{"compound": "Mg4AuAl", "space_group": "I422", "method": "DFT-r2SCAN", "basal-plane ρ_e-ph at 300 K [uOhm cm]": 10.47, "phonon-limited resistivity along the c axis at 300 K [uOhm cm]": 9.546, "λ_ep": 0.380, "conduction-electron mean free path at 300 K [nm]": 12.90}
{"compound": "AuAg2Zn", "space_group": "I-4m2", "system": "keeping the AuCu2Zn lattice", "method": "DFT-PBEsol", "basal-plane ρ_e-ph at 300 K [uOhm cm]": 3.081, "phonon-limited resistivity along the c axis at 300 K [uOhm cm]": 2.650, "λ_ep": 0.206, "conduction-electron mean free path at 300 K [nm]": 28.77}
{"compound": "Mg4AgCu", "space_group": "I422", "method": "DFT-r2SCAN", "basal-plane ρ_e-ph at 300 K [uOhm cm]": 4.790, "phonon-limited resistivity along the c axis at 300 K [uOhm cm]": 6.160, "λ_ep": 0.243, "conduction-electron mean free path at 300 K [nm]": 22.81}
{"compound": "LaPd2Ga", "space_group": "P63/mmc", "method": "DFT-r2SCAN", "basal-plane ρ_e-ph at 300 K [uOhm cm]": 17.35, "phonon-limited resistivity along the c axis at 300 K [uOhm cm]": 44.64, "λ_ep": 0.436, "conduction-electron mean free path at 300 K [nm]": 6.372}
{"compound": "SrMgAuAg", "space_group": "R3m", "method": "DFT-r2SCAN", "basal-plane ρ_e-ph at 300 K [uOhm cm]": 8.081, "phonon-limited resistivity along the c axis at 300 K [uOhm cm]": 21.75, "λ_ep": 0.297, "conduction-electron mean free path at 300 K [nm]": 13.76}
{"compound": "AgCu6Si", "space_group": "P-6m2", "method": "DFT-r2SCAN", "basal-plane ρ_e-ph at 300 K [uOhm cm]": 9.960, "phonon-limited resistivity along the c axis at 300 K [uOhm cm]": 5.403, "λ_ep": 0.264, "conduction-electron mean free path at 300 K [nm]": 16.30}
{"compound": "MgScHf2N", "space_group": "P4/mmm", "method": "DFT-r2SCAN", "basal-plane ρ_e-ph at 300 K [uOhm cm]": 27.66, "phonon-limited resistivity along the c axis at 300 K [uOhm cm]": 20.86, "λ_ep": 0.353, "conduction-electron mean free path at 300 K [nm]": 6.368}
{"compound": "ordered CoGa0.5Al0.5", "space_group": "P4/mmm", "method": "DFT-r2SCAN", "basal-plane ρ_e-ph at 300 K [uOhm cm]": 4.621, "phonon-limited resistivity along the c axis at 300 K [uOhm cm]": 6.042, "λ_ep": 0.077, "conduction-electron mean free path at 300 K [nm]": 52.29}
{"compound": "PtNiSi4", "space_group": "R-3m", "method": "DFT-r2SCAN", "basal-plane ρ_e-ph at 300 K [uOhm cm]": 17.89, "phonon-limited resistivity along the c axis at 300 K [uOhm cm]": 22.79, "λ_ep": 0.438, "conduction-electron mean free path at 300 K [nm]": 8.476}
{"compound": "Sr2Zn", "space_group": "I4/mcm", "method": "DFT-PBEsol", "basal-plane ρ_e-ph at 300 K [uOhm cm]": 61.48, "phonon-limited resistivity along the c axis at 300 K [uOhm cm]": 72.40, "λ_ep": 0.465, "conduction-electron mean free path at 300 K [nm]": 4.320}
{"compound": "PdPtSn4", "space_group": "P4/mmm", "method": "DFT-r2SCAN", "basal-plane ρ_e-ph at 300 K [uOhm cm]": 13.06, "phonon-limited resistivity along the c axis at 300 K [uOhm cm]": 11.54, "λ_ep": 0.370, "conduction-electron mean free path at 300 K [nm]": 12.12}
{"compound": "TiMoRu3Co3", "space_group": "P4mm", "method": "DFT-r2SCAN", "basal-plane ρ_e-ph at 300 K [uOhm cm]": 29.13, "phonon-limited resistivity along the c axis at 300 K [uOhm cm]": 40.23, "λ_ep": 0.639, "conduction-electron mean free path at 300 K [nm]": 3.215}
{"compound": "ZnLaRu2Ge2", "space_group": "P4mm", "system": "keeping the MgLaRu2Ge2 lattice", "method": "DFT-r2SCAN", "basal-plane ρ_e-ph at 300 K [uOhm cm]": 82.14, "phonon-limited resistivity along the c axis at 300 K [uOhm cm]": 78.87, "λ_ep": 0.528, "conduction-electron mean free path at 300 K [nm]": 3.494}
{"compound": "YCu3Ge", "space_group": "P4mm", "system": "keeping the YPt3Ge lattice", "method": "DFT-r2SCAN", "basal-plane ρ_e-ph at 300 K [uOhm cm]": 77.53, "phonon-limited resistivity along the c axis at 300 K [uOhm cm]": 72.24, "λ_ep": 1.426, "conduction-electron mean free path at 300 K [nm]": 1.801}
{"compound": "MoCuAl4", "space_group": "I4/mmm", "system": "keeping the TiCuAl4 lattice", "method": "DFT-r2SCAN", "basal-plane ρ_e-ph at 300 K [uOhm cm]": 12.72, "phonon-limited resistivity along the c axis at 300 K [uOhm cm]": 10.71, "λ_ep": 0.175, "conduction-electron mean free path at 300 K [nm]": 22.70}
{"compound": "TiCoAl", "space_group": "I4mm", "system": "-1.5% uniaxial strain parallel to [001]", "method": "DFT-PBEsol", "basal-plane ρ_e-ph at 300 K [uOhm cm]": 46.82, "phonon-limited resistivity along the c axis at 300 K [uOhm cm]": 36.37, "λ_ep": 0.507, "conduction-electron mean free path at 300 K [nm]": 3.421}